DFT results

gas-phase ligand exchange between IrH(CO)4 and Al(CH3)3 to form Ir(CH3)(CO)4 and AlH(CH3)2 / ωB97M-V//ωB97X-D3(BJ) (remark: not checked against measurements) / ΔH of reaction at 298 K 77.1 kJ mol⁻¹ / ΔrG(100 °C, 1 bar) 77.3 kJ mol⁻¹ / ΔrG(200 °C, 1 bar) 77.1 kJ mol⁻¹ / ΔrG(300 °C, 1 bar) 76.9 kJ mol⁻¹ / ΔrG(400 °C, 1 bar) 76.6 kJ mol⁻¹
1,3-dimethylimidazol-2-ylidene adsorbed on bare RuO2(110), molecular adsorbate, areal density 0.85 nm⁻² / r²SCAN+rVV10 (remark: this method missed its lab check; the slab's magnetism is unchecked; the slab's magnetism is probably much exaggerated) / adsorption energy E_ads (negative = exothermic) -3.22 eV
amorphous In-Ga-Zn oxide (In:Ga:Zn = 1:3:2), O atom (bonded to 2 In and 2 Ga; 2.89 Å from the defect) at an O vacancy holding one H (charge -1; as H on metal; the missing O was bonded to 1 In, 1 Ga and 2 Zn; nearest metals Zn at 1.4 Å, Ga at 1.6 Å, Zn at 2.3 Å, In at 2.4 Å and Ga at 3.4 Å) / r2SCAN meta-GGA (remark: not checked against measurements; a learned potential made the glass; it may ionize in a larger cell; metals trap two of the electrons, and in HSE06 such forms are almost never as stable as charge +1; without the cell's charged background, about 0.2 eV higher per unit of positive charge; with the core hole its sign may differ) / initial-state oxygen 1s core-electron binding energy minus its mean value in the film without defects 0.40 eV / initial-state O 1s core-level binding energy shift relative to the same atom in the defect-free structure -0.07 eV
melt-quenched amorphous InGaZnO4 (quench rate 270 K/ps), O atom (neighbours Zn at 2.03 Å (which has 5 O), In at 2.05 Å (6 O), In at 2.14 Å (4 O); 3.57 Å from the defect) at an O vacancy holding one H (charge -1; as H on metal; the missing O was bonded to 1 In, 1 Ga and 1 Zn; nearest metals Zn at 1.6 Å, In at 2.0 Å, Ga at 2.5 Å, Zn at 3.1 Å and Zn at 3.5 Å) / LAK on r²SCAN geometries (remark: such values missed their lab check; a learned potential made the glass; it may ionize in a larger cell; metals trap two of the electrons, and in HSE06 such forms are almost never as stable as charge +1; includes a lasting rearrangement of the glass) / ¹⁷O quadrupole coupling constant (C_Q) 4.76 MHz / ηQ 0.07
non-crystalline In-Ga oxide of metal composition In:Ga = 3:1, In atom (bonded to 6 O; 2.77 Å from the defect) at interstitial H (charge +1; as a hydroxyl; nearest metals In at 2.4 Å, Ga at 2.7 Å, In at 2.7 Å, In at 2.8 Å and In at 2.9 Å) / r2SCAN meta-GGA (remark: such values missed their lab check, which had only other elements; a learned potential made the glass) / ¹¹⁵In C_Q 361 MHz / ηQ 0.25
TiN(111) covered by a complete O layer continuing the N sublattice, with H on one third of the O atoms, reaction O-H* + MoOF4 → O-MoOF3* + HF, A = 0.93 nm² per cell / rev-vdW-DF2//r²SCAN+rVV10 (remark: r2SCAN+rVV10 missed its lab check on barriers) / TS energy relative to separated reactants -0.97 eV
pair of neutral Si and Cr atoms in vacuum, pair energy minus the sum of the isolated-atom energies, lowest state found / scalar-relativistic CCSD(T) (remark: not checked against measurements) / energy relative to the separated atoms at R = 0.15 Å 11460.0 eV / energy relative to the separated atoms at R = 0.2 Å 6552.8 eV / energy relative to the separated atoms at R = 0.25 Å 4172.1 eV / energy relative to the separated atoms at R = 0.3 Å 2807.0 eV / energy relative to the separated atoms at R = 0.35 Å 1900.6 eV / energy relative to the separated atoms at R = 0.4 Å 1326.6 eV
polar orthorhombic (Pca21) ZrO2 with Sn on 25% of the cation sites, cell and ions relaxed to zero stress, single Zr24Sn8O64 SQS cell / r²SCAN+rVV10 / mean BEC of Sn 4.52 e / mean BEC of Zr 5.32 e / mean BEC of O -2.56 e
gaseous Cd(OH), name: hydroxocadmium / ωB97M-V//ωB97X-D3(BJ) / ΔE_relax (cation, neutral geometry → cation geometry) -0.07 eV / E(anion, optimized) − E(anion, neutral geometry) -0.10 eV
rutile SnO2, pair made of a substitutional Al impurity at the Sn site and a missing O atom, q = +1 / r2SCAN meta-GGA (remark: such values missed their lab check) / O 1s XPS binding energy shift from the pristine host (initial-state approximation, one atom 5.1 Å away from the defect center) 0.55 eV
N dangling bond bonded to three Ga, close to the interface of Si3N4 on polar Al0.25Ga0.75N faces, 0.9 Å into the Al0.25Ga0.75N from interface 2, the N face, (000-1), of Al0.25Ga0.75N against Si3N4, total charge 0, reaction: N• + H2 → N-H + H / RPBE (remark: one path at one site in one model; the released atom ends up bonded, not free; the start is hardly a minimum; no saddle lies above both ends; not checked against measurements) / activation energy of the forward reaction 0.00 eV
gas-phase dissociative electron attachment e⁻ + GaMe2(iPr) → GaMe(iPr)⁻ + CH3 / r²SCAN-D4//ωB97X-D3(BJ) (remark: not checked against measurements) / thermodynamic threshold energy at 0 K 1.97 eV